Simulation summary

r²SCAN (Freysoldt) gives a four-coordinate vacancy with one Sc neighbor in the polar phase of HfO2 at a relative chemical potential Δμ(O) of −2 eV a depth of the first electron of 2.03 eV, a relaxation energy of the first electron of 1.11 eV, a correlation energy U of 0.345 eV and a binding energy of 0.613 eV.